First-principles data

amorphous multicomponent oxide with In, Ga and Zn cations in a mole ratio of 1:3:6, Ga atom (bonded to 4 O; 2.77 Å from the defect) at an O vacancy (charge +2; the missing O was bonded to 1 Ga and 3 Zn; nearest metals Zn at 1.9 Å, Zn at 2.4 Å, Ga at 2.8 Å, Zn at 3.0 Å and Zn at 3.1 Å) | r2SCAN (remark: such values missed their lab check; a learned potential made the glass; the sign means little, as η is near 1) | ⁷¹Ga quadrupolar coupling constant C_Q -10.5 MHz | electric-field-gradient (EFG) asymmetry η 0.93
quartz (silica) (No. 154), carbon at the silicon position, charge 0, C2 symmetry, local vibrational mode: the 2nd highest of 6, in a phonon gap | RPBE at r²SCAN's lattice (remark: its lab check passed, but had no case like this) | wave number within the harmonic approximation 957 cm⁻¹
a free-standing (001) film of 6 cation layers cut from β (C2/m) Ga2O3, indexed on a 12.2 × 3.0 × 5.8 Å cell, 2×1 cell, with 2 × (O replaced by 2 F) on each face per 37 Å² cell | r²SCAN+rVV10 (remark: not checked against measurements) | surface formation energy (mean of both faces, relative to the crystal and free HF and H2O at 0 K) -0.18 J m-2 | energy relative to the bulk β (C2/m) phase and free HF and H2O at 0 K -34.9 meV per cation | substitution energy per O replaced with 2 F, relative to the clean slab, with HF as reactant and H2O as by-product (negative if exothermic) -2.383 eV | magnitude of the vacuum potential step across the slab 0.00 eV | ionization energy shift with respect to the bare film (referenced to the bulk band edge, average of both faces) 0.58 eV
gas-phase dissociation GaMe2(dmp) → GaMe2 + dmp, dmp: 3-dimethylaminopropyl | r²SCAN-D4//ωB97X-D3(BJ) (remark: not checked against measurements) | bond dissociation energy (BDE) at 0 K 3.57 eV
cobalt (No. 194), (0001) cleavage through a layer of substitutional S on Co sites, 4.78 S per nm² or 1 per 4 primitive cells of the plane, neutral cell, cut between atomic planes 1.98 Å apart | PBEsol | maximum atomic moment m_max at a rigid cleavage opening of 0.25 Å 1.69 μ_B | maximum atomic moment m_max at a rigid cleavage opening of 0.45 Å 1.71 μ_B | maximum atomic moment m_max at a rigid cleavage opening of 0.5 Å 1.72 μ_B | maximum atomic moment m_max at a rigid cleavage opening of 0.65 Å 1.73 μ_B | maximum atomic moment m_max at a rigid cleavage opening of 0.9 Å 1.75 μ_B | maximum atomic moment m_max at a rigid cleavage opening of 1.4 Å 1.76 μ_B
gaseous ZrCl(OEt), name: chloro(ethoxo)zirconium | CCSD(T)//ωB97X-D3(BJ) (remark: not checked against measurements) | VDE of the anion 1.20 eV
clean Ru(0001) surface, tetrakis(dimethylamido)hafnium adsorbed on a full inhibitor layer of butylphosphonic acid (bound by BuPO3H2 → PC4H10O3* + ½ H2; 5.7 per nm²), less one molecule per cell,, 1.57 nm² cell | r²SCAN+rVV10 (remark: the reference layer relaxed to a lower form) | nearest-neighbor distance from the molecule's N to inhibitor H 2.58 Å | Δz of the precursor's Hf from the undisturbed layer's top heavy atom, positive above it 2.6 Å | total Bader charge of the adsorbed molecule 0.02 e
single Hf_Si defect 2.7 Å beneath the Si-terminated IrSi(011) surface, axes b < a < c | r²SCAN+rVV10 on rescaled rev-vdW-DF2 geometries (remark: the same calculation in rev-vdW-DF2 missed its lab check on pure metals; a whole plane shifted sideways, so it may depend on the slab's size; reference state: a whole plane shifted sideways, so it may depend on the slab's size) | ΔE_seg (this site minus the equivalent site at 4.5 Å depth) -0.57 eV